| Compound | Space group | Theory | Heat of formation [eV atom⁻¹] |
|---|---|---|---|
| Ba2CaPd4Sn3 | P-4m2, #115 | r2SCAN meta-GGA | -0.77 |
| Ba7SrPt3 | Cm | r2SCAN+rVV10 | -0.56 |
| CsTlTiF6 | P312, #149 | r2SCAN meta-GGA | -3.22 |
| KThO(AsO4) | C2/c, #15 | r2SCAN meta-GGA | -2.58 |